Computed values

Within r²SCAN on PBEsol geometries, randomly placed Ru atoms on Si sites in RuSi (Pm-3m) (2.8 per 100 lattice sites, or 6% of the Si sites) is found to have a Fermi-level DOS per atom of 0.19 states/(eV atom).
The reaction O-H* + SiMe3(NEt2) → O-SiMe3* + HNEt2 (SiMe3(NEt2) = (diethylamino)trimethylsilane) on amorphous SiO2 with a methylated surface, used as a model of SiOCH, having 2.8 Si-CH3 and 1.4 OH per square nanometer (1.45 nm² cell) was studied in rev-vdW-DF2//r²SCAN+rVV10 (remark: r2SCAN+rVV10 missed its lab check on barriers; one patch of a glass that a learned potential made; the slab may have a lower form), where its activation energy from the adsorbed state equals 0.46 eV and its saddle-point energy relative to the isolated reactants equals -0.36 eV.
the gas-phase dissociative ionization e⁻ + Ru(allyl)(CO)3 → Ru(allyl)(CO)2⁺ + CO + 2 e⁻ was studied in ωB97M-V//ωB97X-D3(BJ) (remark: not checked against measurements; far from the other functionals), where its reaction threshold energy from thermochemistry at 0 K equals 8.22 eV.
polar orthorhombic (Pca21) ZrO2 with Ge on 3.12% of the cation sites (stress-free, one quasi-random Zr31GeO64 cell, single domain, axis 1 the long one and 3 along the polarization as counted from fluorite) was studied in r²SCAN+rVV10 (remark: not checked against measurements), where its elastic stiffness constant C11 equals 346 GPa, its elastic stiffness constant C22 equals 379 GPa, its elastic stiffness constant C33 equals 378 GPa, its elastic stiffness constant C23 equals 127 GPa, its elastic stiffness constant C13 equals 103 GPa and its elastic stiffness constant C12 equals 132 GPa.